First-principles data

| formula | space group | functional | result |
|---|---|---|---|
| NaSr3TaO6 | R-3c, No. 167 | DFT-r2SCAN | sodium electric field gradient (Vzz) -1.52 ×10²¹ V/m²; EFG asymmetry parameter η at the Na site 0.00; magnitude of e²qQ/h at the Na site 3.83 MHz; position of the highest-frequency peak in the sodium NQR spectrum 1.91 MHz; strontium electric field gradient (Vzz) -5.55 ×10²¹ V/m²; EFG asymmetry parameter η at the Sr site 0.01 |
| ScPd2Bi | Fm-3m, No. 225 | DFT-r2SCAN | formation energy from the elements -0.68 eV atom⁻¹ |